Computed values

Q: What does r²SCAN+SOC give for NaCuC2 (sodium copper carbide) (space group P4/mmm, tetragonal)?
A: The electronic band gap at the r2SCAN+SOC level is 1.05 eV.

Task: estimate the r²SCAN+SOC result for NaLi2AcBi2 (space group P-3m1).
Answer: electronic band gap at the r2SCAN+SOC level 0.12 eV

Q: What does r²SCAN+SOC give for Li2C2O2N8·4H2O (space group P-1)?
A: The electronic band gap at the r2SCAN+SOC level is 3.50 eV.

Task: estimate the r²SCAN+SOC result for Ac3ScRh2O9 (actinium scandium rhodium oxide) (space group P-3m1, trigonal).
Answer: electronic band gap at the r2SCAN+SOC level 1.41 eV

Q: What does r²SCAN+SOC give for the Ca-Pt-Zn compound CaPtZn4 (space group F-43m, cubic)?
A: The electronic band gap at the r2SCAN+SOC level is 0.13 eV.

Task: estimate the r²SCAN+SOC result for C10H14ClNO3 (space group P21).
Answer: electronic band gap at the r2SCAN+SOC level 3.84 eV

Q: What does r²SCAN+SOC give for LiAcPH (space group P4/nmm, tetragonal)?
A: The electronic band gap at the r2SCAN+SOC level is 1.03 eV.

Task: estimate the r²SCAN+SOC result for C14H10BrF3O4 (space group P-1, triclinic).
Answer: electronic band gap at the r2SCAN+SOC level 2.83 eV